Relaxed structures from a DFT study of Ni at the Σ13 (510)[001] symmetric tilt grain boundary in fcc Cu

They can include metastable forms and reference structures, such as a clean host or a free molecule. Learned potentials proposed many of the starting structures, and made any amorphous part.

A bicrystal and its third vector (Cu203Ni), relaxed in r2SCAN:
204
Lattice="10.727 0 0 0 9.1162 -0.0007 0 -0.0019 24.3321" pbc="T T T"
Cu 2.687 0.601 0
Cu 6.262 0.601 0.001
Cu 9.837 0.601 0
Cu 0.899 4.285 0.007
Cu 4.474 4.285 0
Cu 8.05 4.285 0.001
Cu 2.687 6.125 0
Cu 6.262 6.125 0.002
Cu 9.837 6.124 0
Cu 0.898 7.961 0.001
Cu 4.475 7.961 0.001
Cu 8.049 7.961 0.001
Cu 2.687 2.712 1.159
Cu 6.262 2.713 1.159
Cu 9.836 2.712 1.159
Cu 0.898 0.912 1.52
Cu 4.474 0.911 1.522
Cu 8.05 0.911 1.522
Cu 2.687 8.119 1.772
Cu 6.262 8.119 1.774
Cu 9.837 8.119 1.772
Cu 0.898 6.394 1.904
Cu 4.474 6.394 1.905
Cu 8.05 6.394 1.905
Cu 2.686 4.804 2.249
Cu 9.837 4.804 2.25
Cu 6.262 4.805 2.251
Cu 0.898 3.074 2.754
Cu 4.474 3.074 2.755
Cu 8.05 3.074 2.756
Cu 2.686 1.211 3.162
Cu 6.262 1.212 3.162
Cu 9.838 1.211 3.162
Cu 0.898 8.514 3.493
Cu 4.474 8.515 3.495
Cu 8.05 8.515 3.495
Cu 2.687 6.785 3.815
Cu 6.262 6.785 3.816
Cu 9.837 6.785 3.815
Cu 0.898 5.116 4.119
Cu 4.474 5.115 4.12
Cu 8.05 5.115 4.12
Cu 2.686 3.38 4.461
Cu 6.262 3.38 4.463
Cu 9.838 3.38 4.461
Cu 0.898 1.585 4.842
Cu 4.473 1.586 4.841
Cu 8.051 1.586 4.841
Cu 2.685 8.914 5.225
Cu 6.262 8.914 5.225
Cu 9.839 8.914 5.225
Cu 0.898 7.161 5.597
Cu 4.474 7.16 5.603
Cu 8.05 7.16 5.603
Cu 2.686 5.424 5.934
Cu 6.262 5.422 5.936
Cu 9.838 5.424 5.934
Cu 0.898 3.696 6.237
Cu 4.473 3.693 6.237
Cu 8.051 3.693 6.237
Cu 2.684 1.954 6.569
Cu 6.262 1.954 6.569
Cu 9.84 1.954 6.569
Cu 4.473 0.199 6.946
Cu 8.05 0.199 6.946
Cu 0.898 0.193 6.953
Cu 2.679 7.531 7.332
Cu 6.262 7.527 7.333
Cu 9.845 7.531 7.332
Cu 0.898 5.748 7.707
Cu 4.473 5.735 7.711
Cu 8.051 5.735 7.711
Cu 2.681 4.003 8.051
Cu 6.262 3.998 8.051
Cu 9.842 4.003 8.051
Cu 0.898 2.329 8.354
Cu 4.468 2.327 8.352
Cu 8.056 2.327 8.352
Cu 2.677 0.587 8.671
Cu 6.262 0.601 8.675
Cu 9.846 0.587 8.671
Ni 0.898 7.894 9.005
Cu 4.475 7.902 9.007
Cu 8.049 7.902 9.007
Cu 6.262 6.033 9.423
Cu 2.674 6.055 9.402
Cu 9.85 6.055 9.402
Cu 0.898 4.313 9.921
Cu 4.463 4.308 9.915
Cu 8.06 4.308 9.915
Cu 2.679 2.714 10.26
Cu 6.262 2.724 10.262
Cu 9.845 2.714 10.26
Cu 0.898 0.975 10.383
Cu 4.471 0.994 10.391
Cu 8.052 0.993 10.391
Cu 2.677 8.204 10.636
Cu 6.262 8.197 10.647
Cu 9.847 8.204 10.636
Cu 0.898 6.41 11.002
Cu 4.458 6.399 11.004
Cu 8.065 6.399 11.004
Cu 6.262 4.827 12.14
Cu 2.685 1.149 12.164
Cu 9.839 1.149 12.164
Cu 6.262 1.151 12.161
Cu 0.898 2.979 12.161
Cu 4.471 2.987 12.163
Cu 8.052 2.987 12.162
Cu 2.679 4.824 12.184
Cu 9.845 4.824 12.184
Cu 0.898 8.512 12.169
Cu 4.47 8.51 12.16
Cu 8.053 8.51 12.16
Cu 0.898 6.399 13.321
Cu 4.481 6.398 13.32
Cu 8.042 6.398 13.32
Cu 2.688 8.199 13.686
Cu 6.262 8.202 13.682
Cu 9.835 8.199 13.686
Cu 0.898 0.992 13.939
Cu 4.475 0.991 13.935
Cu 8.049 0.991 13.935
Cu 2.687 2.716 14.069
Cu 6.262 2.718 14.065
Cu 9.836 2.716 14.069
Cu 0.898 4.305 14.409
Cu 4.475 4.307 14.412
Cu 8.049 4.307 14.412
Cu 2.689 6.037 14.913
Cu 6.262 6.04 14.921
Cu 9.835 6.037 14.913
Cu 0.898 7.899 15.322
Cu 4.475 7.899 15.325
Cu 8.048 7.899 15.325
Cu 2.688 0.596 15.658
Cu 6.262 0.596 15.657
Cu 9.836 0.596 15.658
Cu 0.898 2.327 15.979
Cu 4.475 2.326 15.978
Cu 8.049 2.326 15.978
Cu 2.686 3.996 16.28
Cu 6.262 3.996 16.281
Cu 9.837 3.996 16.28
Cu 0.898 5.731 16.62
Cu 4.474 5.731 16.624
Cu 8.05 5.731 16.624
Cu 2.686 7.525 17.001
Cu 6.262 7.526 17.006
Cu 9.838 7.525 17.001
Cu 0.898 0.197 17.385
Cu 4.475 0.197 17.388
Cu 8.049 0.197 17.388
Cu 2.686 1.951 17.764
Cu 6.262 1.951 17.765
Cu 9.837 1.952 17.764
Cu 0.898 3.689 18.097
Cu 4.474 3.689 18.097
Cu 8.05 3.689 18.097
Cu 2.686 5.418 18.399
Cu 6.262 5.418 18.399
Cu 9.838 5.418 18.399
Cu 0.898 7.156 18.731
Cu 4.473 7.156 18.731
Cu 8.05 7.156 18.731
Cu 2.686 8.911 19.109
Cu 6.262 8.91 19.111
Cu 9.838 8.911 19.108
Cu 0.898 1.581 19.493
Cu 4.474 1.582 19.494
Cu 8.05 1.582 19.494
Cu 2.686 3.376 19.872
Cu 6.262 3.376 19.872
Cu 9.837 3.376 19.872
Cu 0.898 5.111 20.214
Cu 4.474 5.111 20.214
Cu 8.049 5.111 20.214
Cu 2.686 6.781 20.518
Cu 6.262 6.781 20.517
Cu 9.838 6.781 20.518
Cu 0.898 8.51 20.839
Cu 4.473 8.51 20.839
Cu 8.051 8.51 20.839
Cu 2.686 1.208 21.172
Cu 6.262 1.208 21.172
Cu 9.838 1.208 21.172
Cu 0.898 3.069 21.578
Cu 4.474 3.07 21.58
Cu 8.05 3.07 21.58
Cu 2.687 4.801 22.081
Cu 6.262 4.8 22.083
Cu 9.837 4.801 22.081
Cu 0.898 6.389 22.43
Cu 4.475 6.39 22.429
Cu 8.049 6.39 22.429
Cu 2.686 8.115 22.56
Cu 6.262 8.116 22.559
Cu 9.837 8.115 22.56
Cu 0.898 0.907 22.812
Cu 4.474 0.907 22.812
Cu 8.049 0.907 22.812
Cu 2.686 2.71 23.176
Cu 6.262 2.709 23.176
Cu 9.838 2.71 23.176

A bicrystal and its third vector (Cu67Ni), relaxed in r2SCAN:
68
Lattice="3.5757 0 0 0 9.1162 -0.0028 0 -0.0075 24.3062" pbc="T T T"
Cu 2.684 0.606 0.002
Cu 0.896 4.289 0.011
Cu 2.684 6.128 0.003
Cu 0.896 7.965 0.003
Cu 2.684 2.715 1.163
Cu 0.896 0.916 1.524
Cu 2.684 8.123 1.774
Cu 0.896 6.398 1.907
Cu 2.684 4.808 2.253
Cu 0.896 3.079 2.759
Cu 2.684 1.215 3.166
Cu 0.896 8.519 3.496
Cu 2.684 6.79 3.816
Cu 0.896 5.12 4.123
Cu 2.684 3.385 4.464
Cu 0.896 1.589 4.844
Cu 2.684 8.918 5.227
Cu 0.896 7.165 5.601
Cu 2.684 5.429 5.937
Cu 0.896 3.7 6.238
Cu 2.684 1.957 6.569
Cu 0.896 0.194 6.951
Cu 2.684 7.534 7.335
Cu 0.896 5.751 7.71
Cu 2.684 4.005 8.048
Cu 0.896 2.327 8.347
Cu 2.684 0.579 8.663
Ni 0.896 7.896 8.996
Cu 2.684 6.062 9.392
Cu 0.896 4.309 9.908
Cu 2.684 2.71 10.246
Cu 0.896 0.972 10.367
Cu 2.684 8.2 10.616
Cu 0.896 6.406 10.979
Cu 2.684 1.141 12.144
Cu 0.896 2.974 12.142
Cu 0.897 8.504 12.145
Cu 2.684 4.817 12.154
Cu 0.897 6.39 13.298
Cu 2.684 8.193 13.667
Cu 0.896 0.984 13.917
Cu 2.684 2.707 14.049
Cu 0.897 4.298 14.389
Cu 2.685 6.03 14.893
Cu 0.897 7.89 15.305
Cu 2.684 0.588 15.64
Cu 0.896 2.319 15.957
Cu 2.684 3.989 16.258
Cu 0.896 5.723 16.601
Cu 2.684 7.516 16.983
Cu 0.896 0.189 17.366
Cu 2.684 1.945 17.744
Cu 0.897 3.681 18.076
Cu 2.684 5.409 18.377
Cu 0.896 7.148 18.71
Cu 2.684 8.903 19.088
Cu 0.896 1.575 19.472
Cu 2.684 3.368 19.851
Cu 0.896 5.103 20.192
Cu 2.684 6.774 20.496
Cu 0.896 8.503 20.817
Cu 2.684 1.201 21.151
Cu 0.896 3.063 21.557
Cu 2.684 4.794 22.058
Cu 0.896 6.381 22.408
Cu 2.684 8.107 22.537
Cu 0.896 0.901 22.789
Cu 2.684 2.704 23.154
